First-principles data

Task: estimate the PW6B95-D3(BJ)//ωB97X-D3(BJ) result for ZrF$_4$ + GeH$_3$ → ZrF$_3$ + GeH$_3$F (abstraction, gas phase) (remark: the same calculation in ωB97M-V missed its lab check on transition metals' reaction enthalpies).
Answer: ΔH of reaction at 298 K 116.5 kJ mol⁻¹

Q: What does RPBE//rev-vdW-DF2 give for O$_2$* → 2 O* on Cp-precovered Rh(211) (1.7 Cp/nm²) (1.78 nm² cell) (remark: the search may have missed a lower arrangement of the layer; any barrier to entering the layer is left out)?
A: The saddle-point energy with respect to the gaseous reactant is -1.55 eV.

Task: estimate the PBE0-D3(BJ)//ωB97X-D3(BJ) result for the gas-phase protolysis W(CH3)5(NH2) + NH3 → W(CH3)4(NH2)2 + CH4 (remark: the same calculation in ωB97M-V missed its lab check on transition metals' reaction enthalpies).
Answer: ΔH of reaction at 298 K -95.0 kJ mol⁻¹

Task: estimate the PBEsol result for the band of the O-C stretch of CH3 bonded to O (the lower in wavenumber of 2 such; one mode per cell) at the reacting site after the step Si-H* + Hf(OMe)4 → Si-Hf(OMe)3* + MeOH on H/Si(100)-(2×1) at 1 ML coverage (one H on each dimerized Si) (1.2 nm² cell) (remark: the product may have lower forms).
Answer: avg. bond length (stretching bonds) 1.395 angstrom

Task: estimate the HSE06 result for t-HfO$_2$ (space group P42/nmc) with 3.12% Ca on cation sites, 1.56% compensating V_O and 1.56% uncompensated V_O, each per O site (stress-free, one quasi-random Hf31CaO62 cell) (remark: the same calculation in r2SCAN+rVV10 missed its lab check; the tetragonal cell is distorted, and is tetragonal only on average).
Answer: mean static dielectric constant at fixed strain 33.3, lowest principal static dielectric constant at constant strain 21.9, intermediate principal static dielectric constant (strain-clamped) 35.2 and highest principal static relative permittivity at constant strain 42.9

Q: What does RPBE//rev-vdW-DF2 give for H2 adsorbed on Al-terminated γ-TiAl(110) precovered with 10.2 CH3 per nm² (1.37 nm² cell) (remark: the same calculation in rev-vdW-DF2 missed its lab check on clean surfaces; the surface itself rearranges; the layer rearranges into a lower form than its reference; the layer has a lower arrangement that the search missed; may include a further rebuilding of the surface)?
A: The adsorbate binding energy (negative = attractive) is 0.02 eV and the ΔE$_{ads}$ relative to the clean surface (positive = weaker adsorption) is 0.02 eV.

Q: What does optB88-vdW//rev-vdW-DF2 give for the dissociation of adsorbed N$_2$H$_4$ into adsorbed NH$_2$NH and H on Ir(111) with 1.9 preadsorbed Cp ligands per nm² (1.61 nm² cell) (remark: the same calculation in rev-vdW-DF2 missed its lab check on clean surfaces' barriers; the layer has a lower arrangement that the search missed)?
A: The activation barrier relative to the adsorbed reactant is 0.88 eV and the E$_{TS}$ − E(separately adsorbed products) is 1.02 eV.

Task: estimate the r2SCAN result for a Ga atom (bonded to 4 O; 2.88 Å from the defect) at an O vacancy holding two H (charge +2; as one H on metal and a hydroxyl; the missing O was bonded to 3 Ga; nearest metals Ga at 1.9 Å, Ga at 2.2 Å, Ga at 2.3 Å, In at 3.5 Å and Ga at 3.7 Å) in amorphous InGaO_x (In/Ga = 1/5) (remark: such values missed their lab check; a learned potential made the glass).
Answer: C_Q(⁷¹Ga) -15.2 MHz and asymmetry parameter η of the electric field gradient tensor 0.18

Q: What does r2SCAN ΔSCF give for the complex formed by Ge replacing Al and Mg replacing Al in wurtzite aluminum nitride (charge 0, atom: N with 1 Ge at 1.83 Å, 2 Al at 1.88 to 1.89 Å and 1 Mg at 2.05 Å, 1.8 Å from the defect) (remark: such values missed their lab check)?
A: The N 1s core-level shift (CLS) referenced to the ideal bulk crystal is 0.18 eV, the initial-state contribution to the N 1s core-level shift relative to the perfect crystal is 0.31 eV and the final-state contribution to the N 1s core-level shift relative to the perfect crystal is -0.13 eV.

Task: estimate the B3LYP-D4/C-PCM result for the first intermediate in the aqueous oxidation of the Ge-Si bond of GeH(OH)2-SiH3 (a cluster model of SiGe) by H2O2 with HCl (3 further explicit waters, etchant at 1 mol/L, its parts already together, multistep oxidation; at this point: with the bond whole).
Answer: Ge–Si distance to the leaving group 2.807 angstrom

Q: What does PBEsol ΔSCF on r2SCAN+rVV10 geometries give for a C atom (in C12H9Co2O6; bonded to O and Co, and to N of the surface; one of 2 alike) of reacted dicobalt hexacarbonyl tert-butylacetylene (split into C12H9Co2O6 (on N and Si) and H (on N)) on clean β-Si$_3$N$_4$(0001) slab (coverage 0.67 per nm²) (remark: its lab check passed, but had no case like this; the surface is metastable, as it has a lower form; other products may be lower; less sure, as electrons probably drifted into a level that the hole pulls down)?
A: The binding energy E$_b$ of the carbon 1s level with respect to the vacuum level of the surface without adsorbates (calibrated to one measured line) is 292.36 eV.

Task: estimate the r2SCAN+rVV10//rev-vdW-DF2 result for SiH$_3$Cl* → SiH$_2$Cl* + H* on Si-terminated PtSi(011) (b < a < c) with 5.1 F nm⁻² preadsorbed (1.58 nm² cell) (remark: the same calculation in rev-vdW-DF2 missed its lab check on clean surfaces' barriers; the top lies below the separated reactants or products).
Answer: activation barrier relative to the adsorbed reactant 0.44 eV

Task: estimate the r2SCAN result for an additional germanium atom in the amorphous InGaZnO$_4$ matrix (charge +4, mean over cells) (remark: not checked against measurements; a learned potential made the glass; a lower path may be missing; charge or spin leaves the guest in some cells).
Answer: ΔE‡ for 10 Å migration from the lowest-energy site 4.03 eV

Task: estimate the HSE06-D3(BJ)//r2SCAN+rVV10 result for the reaction Si2H6(g) → SiH3* + SiH3* (dissociative adsorption; SiH3 goes to the P atom and SiH3 to the In atom) at the two atoms of one dimer (bare In and bare P) on clean InP(001)-(2×4) in the mixed-dimer model (2.77 nm² cell) (remark: not checked against measurements; the path's product lies well above the lowest).
Answer: E(product) − E(separated reactants) -0.20 eV

Task: estimate the HSE06 result for the complex formed by Nb replacing Zr and Sc replacing Zr in monoclinic zirconium dioxide (charge +1, spin 1/2, about C1 symmetry, nucleus: O with 2 Zr at 2.05 Å and 1 Sc at 2.14 Å, 2.7 Å from the atom with the most spin) (remark: a lower, rearranged state exists).
Answer: ¹⁷O principal hyperfine coupling constant (smallest in magnitude) 0.55 MHz, ¹⁷O HFC principal value A$_{ii}$ (second largest in magnitude) 0.86 MHz, ¹⁷O HFC principal value A$_{ii}$ (greatest in magnitude) -22.2 MHz and core-polarization contribution to the ¹⁷O isotropic hyperfine coupling constant 6.36 MHz

Q: What does optB88-vdW//rev-vdW-DF2 give for the surface step Cu(CH$_3$N(CH$_2$)CH$_2$CH(CH$_3$)O)_ads → Cu_ads + CH$_3$N(CH$_2$)CH$_2$CH(CH$_3$)O_ads on Al/Cu-terminated θ-CuAl$_2$(101) (remark: the same calculation in rev-vdW-DF2 missed its lab check; the surface itself rearranges; an earlier saddle may be higher)?
A: The activation barrier relative to the adsorbed reactant is 0.60 eV.

Task: estimate the B3LYP-D4/C-PCM result for the first transition state in the aqueous cleavage of the Ge-O bond of Ge(OH)3-OGe(OH)3 (a cluster model of GeO2) by OH⁻ (1 further explicit water, etchant at 1 mol/L, associative path; at this point: Ge-O forms and H transfer).
Answer: Ge–O distance to the leaving group 1.810 angstrom, magnitude of the imaginary frequency ν‡ 687 1/cm, Ge-O distance (forming bond) 2.098 angstrom and ∠(forming bond, bond to LG) 87 °

Task: estimate the r2SCAN result for Mn-doped Ge (Fd-3m, 6.8×10²⁰ cm⁻³, 1.56 at.% substitutional Mn) (periodic array of neutral dopants, at the undoped r2SCAN lattice, no spin-orbit coupling, conduction band edge taken at L) (remark: not checked against measurements; its carriers are neither clearly free nor bound; the valence band edge is ill-defined).
Answer: band centre of the lowest spin-minority Mn d band within the conduction band, measured from the valence band maximum 1.32 eV, onset of the lowest minority-spin Mn d-derived states in the conduction band above the VBM 0.820 eV, upper band edge of the lowest minority-channel Mn d state in the conduction band relative to the VBM 2.05 eV, filling of the lowest minority-spin manganese d level in the conduction band 0.0 % and manganese share of the lowest minority-spin Mn d band in the conduction band 43 %

Task: estimate the r2SCAN+rVV10//rev-vdW-DF2 result for CH$_3$N(CH$_3$)CH$_2$CH adsorbed on CoSi$_2$(110) exposing both Co and Si atoms (remark: the same calculation in rev-vdW-DF2 missed its lab check).
Answer: ΔE$_{form}$ with CH$_4$, NH$_3$ and H$_2$ gases as the energy reference 2.92 eV

Task: estimate the HSE06 on r2SCAN geometries result for a Zn atom (bonded to 4 O; 3.15 Å from the defect) at interstitial H (charge -1; as a hydroxyl; nearest metals Ga at 2.5 Å, Zn at 2.6 Å, Zn at 2.8 Å, Zn at 2.8 Å and Ga at 3.1 Å) in amorphous GaZnO_x (Ga/Zn = 1/1) (remark: such values missed their lab check; a learned potential made the glass; metals trap two of the electrons; includes a lasting rearrangement of the glass).
Answer: ⁶⁷Zn quadrupole coupling C_Q (eQV_zz/h) 29.5 MHz

Q: What does r2SCAN on HSE06 geometries give for the complex formed by F replacing O and Ti replacing Mg in rock-salt magnesium oxide (charge 0, spin 3/2, about Cs symmetry, nucleus: Ti with 5 O at 2.22 to 2.23 Å and 1 F at 2.28 Å, part of the defect and with the most spin)?
A: The local spin population from Voronoi analysis is 2.139 electrons.

Q: What does rev-vdW-DF2 give for the band of the symmetric C-H stretch of CH2 bonded to C and Zn (one mode per cell) at the reacting site after the step O-SiMe3* + ZnEt2 → O-ZnEt* + SiMe3Et (earlier: SiMe3(NMe2) binds at O-H and loses NMe2 as HNMe2) on hydroxylated α-Al2O3(0001), with 15.3 bridging OH per nm² (1.4 nm² cell) (remark: the product may have lower forms)?
A: The avg. bond length (stretching bonds) is 1.104 angstrom.

Q: What does r2SCAN give for an O atom (bonded to 2 Ga and 1 Zn; 2.86 Å from the defect) at an O vacancy holding two H (charge 0; as two H on metals; the missing O was bonded to 3 Ga; nearest metals Ga at 1.8 Å, Ga at 2.1 Å, Ga at 2.2 Å, Zn at 3.4 Å and Ga at 3.5 Å) in amorphous GaZnO_x (Ga/Zn = 2/1) (remark: not checked against measurements; a learned potential made the glass; with the core hole its sign may differ)?
A: The initial-state contribution to the O 1s binding energy shift from the average over O atoms in the defect-free film is 0.26 eV and the O 1s binding energy shift in the initial-state approximation, relative to the same atom without the defect is 0.15 eV.

Task: estimate the DD-PBE0 on HSE06 geometries result for the complex formed by Sr replacing Hf and an O monovacancy in ordered Hf$_{0.5}$Zr$_{0.5}$O$_2$ in #7 (polar orthorhombic phase, Hf and Zr in alternate (001) planes, charge +1, spin 1/2, on the O site with 2 Hf and 1 Zr at a mean 2.11 Å, about C1 symmetry, nucleus: Sr with 7 O at 2.30 to 2.72 Å, part of the defect, 2.65 Å from the atom with the most spin) (remark: this charge is never the stable one).
Answer: C$_Q$(⁸⁷Sr) -120 MHz and local spin population from Voronoi analysis 0.007 electrons